Calculated properties

VASP (PBEsol with hybrid band edges) run on GeO2 grown in a hydrogen ambient (10^−5 bar, 600 °C, anion share 1) with Ga at a doping level of 10^16.3 cm⁻³ and given a post-growth anneal at 600 °C (remark: hydrogen from H2 or its compound with the anion, whichever gives it the lower chemical potential) finished: EF (T = 300 K) = 0.577 eV, acceptor depth = 0.178 eV, log10 of the solubility limit in cm⁻³ = 16.63, supersaturation in energy terms = -0.114 eV
Our DFT code (r2SCAN) run on cubic GaN crystal with 10^15 magnesium atoms per cubic centimeter, grown at 1030 °C and anion share 1 in a hydrogen ambient of 10^0 bar and subsequently heat-treated at 975 °C (remark: hydrogen from H2 or its compound with the anion, whichever gives it the lower chemical potential) finished: EF (T = 300 K) = 0.297 eV, acceptor depth = 0.127 eV
HSE (33% exact exchange) defect energies in mass-action equations run on ZnO grown in a hydrogen ambient (10^−0.3 bar, 1300 °C, anion share 1) with Li at a doping level of 10^20 cm⁻³ and given a post-growth anneal at 430 °C (remark: hydrogen from H2 or its compound with the anion, whichever gives it the lower chemical potential) finished: EF (T = 300 K) = 0.538 eV, log10 of the solubility limit in cm⁻³ = 20.74, supersaturation in energy terms = -0.139 eV